Simulation summary

Calculations on Cd3AsBrCl2 (Pm) with r²SCAN+rVV10 yield an electron effective mass of 0.21 m_e. Calculations on NH6CuSe2O6Cl (Pnma) with r2SCAN meta-GGA yield an electron effective mass of 21.00 m_e. Calculations on K2ReCl6 (P4/mnc) with r²SCAN+rVV10 yield an electron effective mass of 1.90 m_e. Calculations on GaZnAsS (R3m) with r2SCAN meta-GGA yield an electron effective mass of 0.14 m_e. With r2SCAN meta-GGA, we obtain for TaCrBa2S6 (Fm-3m) an electron effective mass of 0.60 m_e. Calculations on CuGaAl4Se8 (P-42m) with r2SCAN meta-GGA yield an electron effective mass of 0.33 m_e. With r2SCAN meta-GGA, we obtain for Ca2LaCu2GaO7 (P1) an electron effective mass of 1.40 m_e. With r2SCAN meta-GGA, we obtain for Ga2Sr3O5Cl2 (P2_12_12_1) an electron effective mass of 0.41 m_e.